DFT results

| Compound | System | Functional | Remark | Result |
|---|---|---|---|---|
| *N$_2$H$_4$ → *NH$_2$NH + *H on NH*-precovered Ir(111), 7.8 NH* nm⁻² | 1.03 nm² cell | harmonic transition-state theory on rev-vdW-DF2 | this method missed its lab check on clean surfaces' barriers; the layer rearranges into a higher form than its reference, and a lower one may exist | log10(k$_1$/s⁻¹), forward step, T = 200 °C 5.3; log10(k$_1$/s⁻¹), forward step, T = 300 °C 6.6; log10(k$_1$/s⁻¹), forward step, T = 400 °C 7.6; log10(k$_{rev}$/s⁻¹) at 300 °C, per site at unit coverages 6.2 |
| dissociation of adsorbed BHF into adsorbed BF and H on Mo(321) | - | harmonic transition-state theory on optB88-vdW//rev-vdW-DF2 | the same calculation in rev-vdW-DF2 missed its lab check on barriers | log10(k$_1$/s⁻¹), forward step, T = 200 °C 11.9; log10(k$_1$/s⁻¹), forward step, T = 300 °C 12.1; log10(k$_1$/s⁻¹), forward step, T = 400 °C 12.2; log10(k$_{rev}$/s⁻¹) at 300 °C, per site at unit coverages 7.9 |
| the reaction SiH3OH* → SiH3* + OH* on Ru/Si-terminated CsCl-type RuSi(110) | - | harmonic transition-state theory on rev-vdW-DF2 | this method missed its lab check on barriers; it probably has a faster way to split | log10(k$_1$/s⁻¹), forward step, T = 200 °C 2.9; log10(k$_1$/s⁻¹), forward step, T = 300 °C 4.5; log10(k$_1$/s⁻¹), forward step, T = 400 °C 5.7; log10(k$_{rev}$/s⁻¹) at 300 °C, per site at unit coverages 10.0; log10 of the reactive sticking probability at 300 °C 0.0 |
| SiH* dissociation to H* + Si* over Si-terminated NiSi$_2$(111) | - | harmonic transition-state theory on rev-vdW-DF2 | this method missed its lab check on barriers; no saddle, and the path may rise further | log10(k$_1$/s⁻¹), forward step, T = 200 °C 11.8; log10(k$_1$/s⁻¹), forward step, T = 300 °C 12.0; log10(k$_1$/s⁻¹), forward step, T = 400 °C 12.2; log10(k$_{rev}$/s⁻¹) at 300 °C, per site at unit coverages 9.8 |
| reaction CN* → C* + N* on Si-terminated MnP-type RhSi(011) (axes b < a < c) | - | harmonic transition-state theory on r2SCAN+rVV10//rev-vdW-DF2 | the same calculation in rev-vdW-DF2 missed its lab check on barriers; the barrier may be too low, as DFT didn't follow the whole path | log10(k$_1$/s⁻¹), forward step, T = 200 °C -25.4; log10(k$_1$/s⁻¹), forward step, T = 300 °C -19.0; log10(k$_1$/s⁻¹), forward step, T = 400 °C -14.5; log10(k$_{rev}$/s⁻¹) at 300 °C, per site at unit coverages 0.1 |
| Al(C$_2$H$_5$)$_2$Cl* dissociation to Al(C$_2$H$_5$)$_2$* + Cl* on the RhAl(110) surface exposing both Al and Rh | - | harmonic transition-state theory on optB88-vdW//rev-vdW-DF2 | the same calculation in rev-vdW-DF2 missed its lab check on barriers | log10(k$_1$/s⁻¹), forward step, T = 200 °C 11.9; log10(k$_1$/s⁻¹), forward step, T = 300 °C 12.2; log10(k$_1$/s⁻¹), forward step, T = 400 °C 12.5; log10(k$_{rev}$/s⁻¹) at 300 °C, per site at unit coverages 12.9; log10 of the reactive sticking probability at 300 °C 0.0 |
| fragmentation of an adsorbed star-shaped C4 cluster into adsorbed CCC and a carbon adatom on rhodium (111) | star-C4: three bare carbon atoms around a fourth | harmonic transition-state theory on optB88-vdW//rev-vdW-DF2 | the same calculation in rev-vdW-DF2 missed its lab check on barriers | log10(k$_1$/s⁻¹), forward step, T = 200 °C 7.0; log10(k$_1$/s⁻¹), forward step, T = 300 °C 8.1; log10(k$_1$/s⁻¹), forward step, T = 400 °C 8.9; log10(k$_{rev}$/s⁻¹) at 300 °C, per site at unit coverages 1.5 |
| the reaction AlH(dmap)* → AlH* + dmap* on Al-terminated θ-CuAl2(001) | dmap: 1-dimethylamino-2-propoxide | harmonic transition-state theory on RPBE//rev-vdW-DF2 | DFT didn't follow the whole path | log10(k$_1$/s⁻¹), forward step, T = 200 °C -1.6; log10(k$_1$/s⁻¹), forward step, T = 300 °C 0.9; log10(k$_1$/s⁻¹), forward step, T = 400 °C 2.6; log10(k$_{rev}$/s⁻¹) at 300 °C, per site at unit coverages 3.4 |
| elementary step Al(CH$_3$)$_3$F* + * → Al(CH$_3$)$_3$* + F* on Al$_3$Ti(110) with Al termination | - | harmonic transition-state theory on r2SCAN+rVV10//rev-vdW-DF2 | the same calculation in rev-vdW-DF2 missed its lab check on barriers | log10(k$_1$/s⁻¹), forward step, T = 200 °C 3.6; log10(k$_1$/s⁻¹), forward step, T = 300 °C 5.1; log10(k$_1$/s⁻¹), forward step, T = 400 °C 6.2; log10(k$_{rev}$/s⁻¹) at 300 °C, per site at unit coverages 5.9 |
| dissociation step *CH$_2$C(C)CC(CH)CH → *CH$_2$C(C)CCCH + *CH on the (10-15) facet of Ru | - | harmonic transition-state theory on RPBE//rev-vdW-DF2 | - | log10(k$_1$/s⁻¹), forward step, T = 200 °C 7.3; log10(k$_1$/s⁻¹), forward step, T = 300 °C 8.4; log10(k$_1$/s⁻¹), forward step, T = 400 °C 9.1; log10(k$_{rev}$/s⁻¹) at 300 °C, per site at unit coverages -1.9 |
| reaction Ni(Me-amd)* → Ni* + Me-amd* on Al/Ni-terminated NiAl(110) | Me-amd: N,N'-dimethylacetamidinate | harmonic transition-state theory on optB88-vdW//rev-vdW-DF2 | the same calculation in rev-vdW-DF2 missed its lab check on barriers; the saddle has no imaginary mode on a rigid slab | log10(k$_1$/s⁻¹), forward step, T = 200 °C 7.5; log10(k$_1$/s⁻¹), forward step, T = 300 °C 8.3; log10(k$_1$/s⁻¹), forward step, T = 400 °C 8.9; log10(k$_{rev}$/s⁻¹) at 300 °C, per site at unit coverages 9.9 |
| elementary reaction SiH$_3$Cl* → SiH$_2$Cl* + H* on the Si-terminated (111) surface of C54-phase TiSi$_2$ at a preadsorbed Cl coverage of 10.3 nm⁻² | 1.36 nm² cell | harmonic transition-state theory on RPBE//rev-vdW-DF2 | the surface itself rearranges; the layer rearranges into a lower form than its reference; the layer has a lower arrangement that the search missed; counts from the reactant's rearranged layer; the top may be too high, as its layer is in a higher form than the reactant's; may include a further rebuilding of the surface; the reactant is unbound in this method, so this means little | log10(k$_1$/s⁻¹), forward step, T = 200 °C -8.7; log10(k$_1$/s⁻¹), forward step, T = 300 °C -5.2; log10(k$_1$/s⁻¹), forward step, T = 400 °C -2.8 |